First-principles data

wurtzite-phase GaN(0001) layer between two aluminum (111) contacts held at the same potential, 8 cation planes thick, fcc Al strained to fit the film, single domain, at the interface that the polarization points toward | r2SCAN+rVV10 (remark: not checked against measurements; an electrode reconstructed; an interface reacted) | areal density of Ga(film)–Al(electrode) contacts: 11.4 per nm² | closest Ga(film)···Al(electrode) contact: 2.65 Å | mean separation of film Ga and electrode Al atoms in contact across the interface: 2.68 Å